r2SCAN predicts that LuScCu₂Si₂ [P-3m1] (superlattice with a 1 + 1 repeat) has a formation energy from the elements of -0.7 eV/atom.

r2SCAN+D3(BJ) gives NbMoS₄ [R-3m] (superlattice with a 1 + 1 repeat) a formation energy from the elements of -1.0 eV/atom.

PET-OMat-S (machine-learned potential) gives Rb₂Pt₃Se₄ [Fmmm] a formation energy from the elements of -0.7 eV/atom.

r2SCAN gives TiPdNiAl [F-43m] a formation energy from the elements of -0.7 eV/atom.